Within HSE06, monoclinic Sc$_{3}$HfZr$_{2}$Ni$_{6}$ (C2/m) is found to have an E$_{form}$ of -0.42 eV/atom. cubic Rb$_{3}$VSe$_{4}$ (I$\bar{4}$3m) was studied in r2SCAN+SOC, where its conduction-band effective mass equals 1.20 mₑ.